Simulation summary

trigonal CdPb2Te3 (P-3m1, trigonal) by mBJ (remark: doubtful) => mean electron mass 0.21 electron masses
tetragonal GeLi2N2 (I4/mmm, tetragonal) by optB86b-vdW => mean electron mass 0.43 electron masses